crystal  system  theory  remark  result
a-InGaZnO (In:Ga:Zn = 1:3:6)  O atom (bonded to 1 In, 1 Ga and 2 Zn; 3.17 Å from the defect) at an O vacancy holding two H (charge 0; as two H on metals; the missing O was bonded to 1 Ga and 3 Zn; nearest metals Zn at 2.0 Å, Zn at 2.1 Å, Ga at 2.6 Å, Zn at 2.8 Å and Zn at 3.3 Å)  r²SCAN  such values missed their lab check; a learned potential made the glass  ¹⁷O NMR quadrupolar coupling parameter C_Q -3.10 MHz; quadrupolar asymmetry 0.37
amorphous InGaZnO4 of low density (5.24 g/cm³)  O atom (bonded to 2 In and 2 Zn; 3.57 Å from the defect) at an O vacancy (charge 0; the missing O was bonded to 1 In, 1 Ga and 1 Zn; nearest metals Zn at 1.7 Å, In at 1.7 Å, Ga at 2.8 Å, In at 3.1 Å and Ga at 3.3 Å)  LAK on r2SCAN geometries  such values missed their lab check; a learned potential made the glass  ¹⁷O NMR quadrupolar coupling parameter C_Q 3.05 MHz
amorphous indium gallium oxide with an atomic In:Ga ratio of 1:1  O atom (bonded to 3 In and 1 Ga; to 2 In and 1 Ga without the defect; 3.09 Å from the defect) at an O vacancy holding two H (charge +2; as one H on metal and a hydroxyl; the missing O was bonded to 1 In and 2 Ga; nearest metals In at 2.0 Å, Ga at 2.2 Å, Ga at 2.2 Å, Ga at 3.2 Å and In at 3.3 Å)  r²SCAN  such values missed their lab check; a learned potential made the glass; the structure isn't a minimum in HSE06  ¹⁷O NMR quadrupolar coupling parameter C_Q 2.31 MHz; quadrupolar asymmetry 0.28
a-In2O3  O atom (bonded to 4 In; 2.78 Å from the defect) (the higher in coupling of 2 such) at interstitial H (charge -1; as H on metal; nearest metals In at 1.8 Å, In at 2.3 Å, In at 2.5 Å, In at 2.5 Å and In at 3.2 Å)  LAK on r2SCAN geometries  such values missed their lab check; a learned potential made the glass; usually not the lowest form at this charge  ¹⁷O NMR quadrupolar coupling parameter C_Q 3.86 MHz
amorphous In-Ga-Zn oxide (In:Ga:Zn = 5:1:3)  O atom (bonded to 1 In and 3 Zn at 1.91 to 2.12 Å), defect-free, quenched sample 1  r²SCAN  such values missed their lab check; a learned potential made the glass  ¹⁷O NMR quadrupolar coupling parameter C_Q 2.13 MHz; quadrupolar asymmetry 0.83
amorphous indium gallium oxide with an atomic In:Ga ratio of 3:1  O atom (bonded to 4 In at 2.15 to 2.38 Å), defect-free, quenched sample 1  LAK on r2SCAN geometries  such values missed their lab check; a learned potential made the glass  ¹⁷O NMR quadrupolar coupling parameter C_Q 1.73 MHz
a-InGaZnO (In:Ga:Zn = 3:1:1)  O atom (bonded to 2 In and 1 Ga at 1.84 to 2.14 Å), defect-free, quenched sample 1  HSE06 on r2SCAN geometries  such values missed their lab check; a learned potential made the glass  ¹⁷O NMR quadrupolar coupling parameter C_Q 5.09 MHz
a-InGaZnO (In:Ga:Zn = 4:2:3)  O atom (bonded to 2 In, 1 Ga and 1 Zn at 1.87 to 2.30 Å), defect-free, quenched sample 6  HSE06 on r2SCAN geometries  such values missed their lab check; a learned potential made the glass  ¹⁷O NMR quadrupolar coupling parameter C_Q -2.04 MHz
a-Ga2O3  O atom (bonded to 3 Ga; 2.80 Å from the defect) at an O vacancy holding one H (charge +1; as H on metal; the missing O was bonded to 3 Ga; nearest metals Ga at 1.7 Å, Ga at 1.9 Å, Ga at 2.1 Å, Ga at 3.3 Å and Ga at 3.4 Å)  LAK on r2SCAN geometries  such values missed their lab check; a learned potential made the glass  ¹⁷O NMR quadrupolar coupling parameter C_Q 6.24 MHz
a-InGaZnO (In:Ga:Zn = 1:3:2)  O atom (bonded to 3 Ga and 1 Zn at 1.92 to 2.16 Å), defect-free, quenched sample 5  r2SCAN with semicore states  such values missed their lab check; a learned potential made the glass  ¹⁷O NMR quadrupolar coupling parameter C_Q 2.91 MHz
amorphous indium gallium oxide with an atomic In:Ga ratio of 1:2  O atom (bonded to 1 In and 3 Ga; to 3 Ga without the defect; 3.74 Å from the defect) at an O vacancy (charge 0; the missing O was bonded to 1 In and 2 Ga; nearest metals Ga at 1.4 Å, Ga at 2.0 Å, In at 2.1 Å, Ga at 3.4 Å and Ga at 3.4 Å)  LAK on r2SCAN geometries  such values missed their lab check; a learned potential made the glass  ¹⁷O NMR quadrupolar coupling parameter C_Q 2.29 MHz
a-InGaZnO (In:Ga:Zn = 1:1:2)  O atom (bonded to 1 In, 1 Ga and 2 Zn; to 1 In and 3 Zn without the defect; 2.66 Å from the defect) at interstitial H (charge -1; as H on metal; nearest metals Zn at 1.7 Å, Zn at 1.7 Å, Ga at 2.5 Å, Zn at 3.0 Å and Ga at 3.2 Å)  LAK on r2SCAN geometries  such values missed their lab check; a learned potential made the glass; usually not the lowest form at this charge  ¹⁷O NMR quadrupolar coupling parameter C_Q -2.78 MHz
amorphous gallium zinc oxide with an atomic Ga:Zn ratio of 2:1  O atom (bonded to 2 Ga and 1 Zn at 1.84 to 1.90 Å), defect-free, quenched sample 2  r²SCAN  such values missed their lab check; a learned potential made the glass  ¹⁷O NMR quadrupolar coupling parameter C_Q 5.31 MHz; quadrupolar asymmetry 0.56
a-InGaZnO (In:Ga:Zn = 10:1:1)  O atom (bonded to 3 In and 1 Zn; 3.13 Å from the defect) at an O vacancy holding one H (charge -1; as H on metal; the missing O was bonded to 3 In and 1 Zn; nearest metals In at 1.7 Å, In at 2.0 Å, In at 2.3 Å, In at 3.5 Å and In at 3.9 Å)  HSE06 on r2SCAN geometries  such values missed their lab check; a learned potential made the glass; it may ionize in a larger cell; metals trap two of the electrons, and in HSE06 such forms are almost never as stable as charge +1; the sign means little, as η is near 1  ¹⁷O NMR quadrupolar coupling parameter C_Q 2.53 MHz
a-InGaZnO (In:Ga:Zn = 1:4:1)  O atom (bonded to 3 Ga at 1.85 to 1.89 Å), defect-free, quenched sample 1  LAK on r2SCAN geometries  such values missed their lab check; a learned potential made the glass  ¹⁷O NMR quadrupolar coupling parameter C_Q 4.65 MHz
a-InGaZnO (In:Ga:Zn = 2:1:2)  O atom (bonded to 1 In, 1 Ga and 2 Zn; 3.95 Å from the defect) at an O vacancy holding one H (charge -1; as H on metal; the missing O was bonded to 2 Ga and 1 Zn; nearest metals Zn at 1.7 Å, Ga at 1.8 Å, Ga at 2.6 Å, Zn at 2.9 Å and In at 3.2 Å)  r²SCAN  such values missed their lab check; a learned potential made the glass; it may ionize in a larger cell; metals trap two of the electrons, and in HSE06 such forms are almost never as stable as charge +1; includes a lasting rearrangement of the glass  ¹⁷O NMR quadrupolar coupling parameter C_Q 3.74 MHz; quadrupolar asymmetry 0.30
amorphous indium zinc oxide with an atomic In:Zn ratio of 1:3  O atom (bonded to 2 In and 2 Zn; 2.85 Å from the defect) at an O vacancy (charge +2; the missing O was bonded to 1 In and 3 Zn; nearest metals In at 2.1 Å, Zn at 2.3 Å, Zn at 2.7 Å, Zn at 3.1 Å and Zn at 3.2 Å)  r²SCAN  such values missed their lab check; a learned potential made the glass  ¹⁷O NMR quadrupolar coupling parameter C_Q -3.23 MHz; quadrupolar asymmetry 0.37
a-InGaZnO (In:Ga:Zn = 2:1:1)  O atom (bonded to 2 In and 1 Ga; 2.51 Å from the defect) at an O vacancy (charge +2; the missing O was bonded to 1 In and 2 Ga; nearest metals In at 2.1 Å, Ga at 2.6 Å, Ga at 2.7 Å, Zn at 3.2 Å and In at 3.3 Å)  LAK on r2SCAN geometries  such values missed their lab check; a learned potential made the glass; the sign means little, as η is near 1  ¹⁷O NMR quadrupolar coupling parameter C_Q 4.65 MHz
a-InGaZnO (In:Ga:Zn = 2:3:1)  O atom (bonded to 3 In; 3.48 Å from the defect) at interstitial H (charge -1; as H on metal; nearest metals Ga at 1.6 Å, In at 2.2 Å, Ga at 3.0 Å, Zn at 3.0 Å and Ga at 3.3 Å)  LAK on r2SCAN geometries  such values missed their lab check; a learned potential made the glass; usually not the lowest form at this charge; includes a lasting rearrangement of the glass; the sign means little, as η is near 1  ¹⁷O NMR quadrupolar coupling parameter C_Q 3.93 MHz
amorphous indium gallium oxide with an atomic In:Ga ratio of 2:1  O atom (bonded to 1 In and 2 Ga; to 1 In and 3 Ga without the defect; 1.83 Å from the defect) at an O vacancy (charge +2; the missing O was bonded to 1 In and 2 Ga; nearest metals Ga at 2.1 Å, In at 2.4 Å, Ga at 2.6 Å, In at 3.3 Å and In at 3.3 Å)  r²SCAN  such values missed their lab check; a learned potential made the glass; the sign means little, as η is near 1  ¹⁷O NMR quadrupolar coupling parameter C_Q -3.95 MHz; quadrupolar asymmetry 0.98
a-InGaZnO (In:Ga:Zn = 5:1:6)  O atom (bonded to 1 In and 2 Zn; 3.18 Å from the defect) at interstitial H (charge +1; as a hydroxyl; nearest metals Zn at 2.5 Å, In at 2.6 Å, In at 2.7 Å, In at 3.1 Å and Ga at 3.2 Å)  LAK on r2SCAN geometries  such values missed their lab check; a learned potential made the glass  ¹⁷O NMR quadrupolar coupling parameter C_Q 4.00 MHz
amorphous In-Ga-Zn oxide (In:Ga:Zn = 1:1:4)  O atom (bonded to 1 In, 1 Ga and 1 Zn; 3.21 Å from the defect) at an O vacancy holding one H (charge -1; as H on metal; the missing O was bonded to 2 Ga and 1 Zn; nearest metals Ga at 1.8 Å, Zn at 1.9 Å, Ga at 2.7 Å, Ga at 3.1 Å and Ga at 3.4 Å)  HSE06 on r2SCAN geometries  such values missed their lab check; a learned potential made the glass; it may ionize in a larger cell; metals trap two of the electrons, and in HSE06 such forms are almost never as stable as charge +1  ¹⁷O NMR quadrupolar coupling parameter C_Q 5.49 MHz
amorphous indium zinc oxide with an atomic In:Zn ratio of 1:1  O atom (bonded to 3 In; to 4 In without the defect; 3.81 Å from the defect) at interstitial H (charge -1; as a hydroxyl; nearest metals In at 2.6 Å, In at 2.6 Å, Zn at 2.7 Å, In at 2.7 Å and Zn at 2.7 Å)  r²SCAN  such values missed their lab check; a learned potential made the glass; the structure isn't a minimum in HSE06; it may ionize in a larger cell; metals trap two of the electrons, and in HSE06 such forms are almost never as stable as charge +1; includes a lasting rearrangement of the glass  ¹⁷O NMR quadrupolar coupling parameter C_Q 2.30 MHz; quadrupolar asymmetry 0.66